{"compound": "one adsorbed manganese atom on a dimerized Si(100)-(2×1) surface whose dimer atoms each carry a single chlorine atom", "method": "r²SCAN+rVV10", "remark": "this method missed its lab check on metal adatoms; one such structure, met by chance", "adsorption energy from the free atom, once it has entered or rearranged the surface [eV]": -2.831}
{"compound": "a single Ru adatom at a B step (with a triangular microfacet), with Sb in every third site of its edge, of Ru(0001)", "method": "DFT (PBEsol)", "remark": "the same calculation in r2SCAN+rVV10 missed its lab check on metal adatoms; functionals disagree on its spin; the added element's arrangement is assumed; one such structure, met by chance", "adsorption energy from the free atom, once it has entered or rearranged the surface [eV]": -7.546}
{"compound": "single Mo adatom on Ta-substituted Cu(100) (Ta in 1/4 of the top layer)", "method": "r²SCAN+rVV10", "remark": "this method missed its lab check on metal adatoms; a lower site may have been missed; the added element's arrangement is assumed; one such structure, met by chance", "adsorption energy from the free atom, once it has entered or rearranged the surface [eV]": -5.742}
{"compound": "single Ti adatom on clean GaN(10-10)", "method": "r²SCAN+rVV10", "remark": "this method missed its lab check on metal adatoms; one such structure, met by chance", "adsorption energy from the free atom, once it has entered or rearranged the surface [eV]": -5.963}